First-principles data

According to HSE06+BSE, Li2GaO2F (P-3m1) (same cell size and shape as Li2AlO2F) has a binding energy Eb of the lowest-energy direct exciton of 0.822 eV and a n at 589 nm including e–h interaction of 1.792.
At the HISS level, MgSnP2 (I-42d) shows a highest Γ-point phonon frequency of the simulation cell of 377.9 cm^-1.